Calculated properties

PBEsol gives Au2In3Bi2 in Fmm2 a volume of 23.9 Å³ per atom.